Simulation summary

formula  symmetry  method  computed band gap [eV]
SnCl4  P2/c  HSE06@PBE  3.6